Computed values

## a free-standing (100) film of 6 cation layers cut from polar orthorhombic (Pca21) Hf0.5Zr0.5O2, polar axis c, Hf and Zr in alternate planes, with 1 NH3 taken up on each face per 26 Å² cell
HSE06 on r2SCAN+rVV10 geometries results
remark: not checked against measurements; sensitive to the arrangement of H; the k-mesh can miss a band edge
ionisation energy (polarization's positive face): 6.41 eV
ionisation energy (polarization's negative face): 6.64 eV
electron affinity (polarization's positive face): 1.61 eV
electron affinity (polarization's negative face): 1.85 eV
calculated band gap (counting any surface states): 4.8 eV

## c-HfO2 (100) slab in vacuum (Fm-3m, 2 cation layers), clean surface, symmetry-constrained
r2SCAN+rVV10 results
remark: not checked against measurements; keeps its phase only while its symmetry is held; the k-mesh can miss a band edge
ionisation energy (mean of both faces): 7.33 eV
electron affinity (mean of both faces): 6.19 eV
calculated band gap (counting any surface states): 1.1 eV

## a free-standing (111) film of 5 cation layers cut from polar orthorhombic (Pca21) ZrO2, polar axis c, with 1 × (OH⁻ added on the positive face and H⁺ added on the negative face) per 46 Å² cell
r2SCAN+rVV10 results
remark: the same calculation in HSE06 missed its lab check; sensitive to the arrangement of H; the k-mesh can miss a band edge
ionisation energy (from the bulk band edge, polarization's positive face): 6.85 eV
ionisation energy (from the bulk band edge, polarization's negative face): 6.47 eV